DFT results

crystal & case & theory & remark & result \\
\hline
Ni at the symmetric [1-210] tilt grain boundary with (10-12) boundary plane in hcp Ru & on the most open Ru site of the GB, 1 solute/0.69 nm² & DFT (r2SCAN) & this method missed its lab check & segregation energy ΔE$_{seg}$ from a bulk Ru substitutional site (negative if bound) 0.09 eV \\
Ta at the Ru(0001)/TiN(111) coincidence interface with N-terminated TiN & one solute atom per 1.01 nm², with TiN strained 0.3% and 0.3% to fit a 16:13 surface-cell match at 13.9° rotation & DFT-PBEsol & not checked against measurements; an idealized interface, with no sites tried inside the TiN & min E$_{seg}$ vs. substitutional solute in bulk Ru (E$_{seg}$ < 0: segregation favored) -1.96 eV \\
Mg at the coincidence interface of Ru(0001) with β-Si$_3$N$_4$(0001) & on the most loosely packed Ru site, 1.58 nm²/solute, 25:3 matched surface cells, rotated 30°, Si$_3$N$_4$ strained by 2.6%/2.6% & DFT (r2SCAN) & not checked against measurements; an idealized interface, with no sites tried inside the Si3N4 & segregation energy ΔE$_{seg}$ from a bulk Ru substitutional site (negative if bound) -1.60 eV \\